Calculated properties

Formula; Case; Method; Remark; IP [eV]
indium(II) sulfide; 2D sheet, uniaxial Δa/a_0 = +3%, with a the shortest lattice vector; PBEsol; -; 6.31
ZrSSe; 2D sheet; PBE; doubtful; 5.83
HfZrSiGeTe8; 2D sheet, uniaxial Δa/a_0 = -1%, with a the shortest lattice vector; PBE; doubtful; 4.63
WCrO6; sheet; PBEsol; doubtful; 8.94